Computed values

## YTi4N6 (space group Cmcm)
HSE results
computed band gap: 0.00 eV

## tetragonal Ca₂CrPt₄Ge₃ (space group P4̄m2, #115)
r²SCAN results
computed band gap: 0.00 eV

## monoclinic CuTeF₆ (space group Cc, #9)
r2SCAN+U results
computed band gap: 2.56 eV

## Ce3Mn2P2N3 (space group I4/mmm)
HSE results
computed band gap: 0.00 eV

## trigonal KInSiF₆ (space group P312, #149)
HSE results
computed band gap: 5.30 eV

## hexagonal CaGaAl (space group P6̄m2, #187)
r²SCAN results
computed band gap: 0.00 eV

## CsMo3O9 (space group C2/m)
HSE results
computed band gap: 1.17 eV

## orthorhombic FrLuMnSe₃ (space group Cmcm, #63)
HSE results
computed band gap: 3.06 eV

## tetragonal Rb₂KRuOF₅ (space group I4mm, #107)
HSE results
computed band gap: 3.31 eV

## Na3CmCl6 (space group R3)
HSE results
computed band gap: 6.23 eV

## orthorhombic La₁₂Co₅Sn (space group Immm, #71)
r²SCAN results
computed band gap: 0.00 eV

## monoclinic K₂MgBr₆ (space group C2/m, #12)
HSE results
computed band gap: 0.00 eV

## triclinic C₅H₆N₂O₂S (space group P1̄, #2)
HSE results
computed band gap: 3.60 eV

## monoclinic VO(AsO₄) (space group P2₁/c, #14)
HSE results
computed band gap: 3.99 eV

## monoclinic LiSrAcS₃ (space group P2₁/m, #11)
HSE results
computed band gap: 2.75 eV

## orthorhombic TbTe₃ (space group Cmcm, #63)
HSE results
remark: 4f levels left out
computed band gap: 0.00 eV

## monoclinic AgScP₂O₇ (space group C2, #5)
HSE results
computed band gap: 4.96 eV

## EuRhF6 (space group Fm-3m)
HSE results
computed band gap: 2.27 eV

## PdClF2 (space group P1)
HSE results
computed band gap: 1.53 eV

## cubic Fr₂PuBr₆ (space group Fm3̄m, #225)
HSE results
computed band gap: 2.38 eV

## CsRuS2 (space group C2/m)
HSE results
computed band gap: 1.11 eV

## Ba2B5O9(OH) (space group P21/c)
HSE results
computed band gap: 6.59 eV

## rocksalt-derived Mg₂NbN₃ (space group C2/m, #12)
r²SCAN results
computed band gap: 1.19 eV

## cubic MnAu₃Te₄ (space group P4̄3m, #215)
HSE results
computed band gap: 0.00 eV

## tetragonal CdGaAlS₄ (space group I4̄, #82)
HSE results
computed band gap: 3.70 eV

## monoclinic CsTlSe₄ (space group Cm, #8)
r2SCAN+rVV10 results
computed band gap: 0.22 eV

## Tl2PbV3F12 (space group C2/m)
HSE results
computed band gap: 0.00 eV

## Ti2ON2 (space group P1)
HSE results
computed band gap: 2.01 eV

## tetragonal Ti₃Zn (space group I4/mmm, #139)
r²SCAN results
computed band gap: 0.00 eV

## monoclinic In₂Sn₂S₅ (space group C2/m, #12)
HSE results
computed band gap: 0.61 eV

## rhombohedral RhTe₆Br₃ (space group R3̄c, #167)
HSE results
computed band gap: 1.68 eV

## Rb2BaPuO5 (space group Immm)
r2SCAN+U results
computed band gap: 1.38 eV